According to TM, cubic HfPdPtSc (F4̄3m) (remark: doubtful: it includes the strain energy of another functional's geometry) has an energy of formation of -0.87 eV per atom.
According to r²SCAN+rVV10, rhombohedral BiSbSn₂Te₅ (R3m) has an energy of formation of -0.22 eV per atom.
According to vdW-DF-cx, orthorhombic AuNi₅Pd₂ (Cmmm) (remark: doubtful: it includes the strain energy of another functional's geometry) has an energy of formation of 0.10 eV per atom.
At the LDA level, trigonal AlN₂Sc (P3̄m1) (remark: doubtful: it includes the strain energy of another functional's geometry) shows an energy of formation of -1.92 eV per atom.
At the HSE06 level, rhombohedral CaIrLa₂ (R3̄m) shows an energy of formation of -0.50 eV per atom.
At the MACE-MPA-0 (machine-learned potential) level, LuScSi2O7 (C2) shows an energy of formation of -3.39 eV per atom.
According to TM, tetragonal AlAuZn₂ (I4̄m2) has an energy of formation of -0.09 eV per atom.
At the PBEsol level, RbLiS (P-6m2) shows an energy of formation of -1.17 eV per atom.
At the HSE06 level, tetragonal Ag₂BGaS₄ (I4̄) (remark: doubtful: it includes the strain energy of another functional's geometry) shows an energy of formation of -0.47 eV per atom.
According to PET-MAD-S 1.6 (machine-learned potential), CsKCdS2 (P3m1) has an energy of formation of -1.01 eV per atom.
At the HSE06 level, cubic AgCl₆Cs₂Ga (Fm3̄m) (remark: doubtful: it includes the strain energy of another functional's geometry) shows an energy of formation of -1.47 eV per atom.
According to SevenNet-l3i5+D3(BJ) (machine-learned potential), CaMg5Se6 (C2/m) has an energy of formation of -1.40 eV per atom.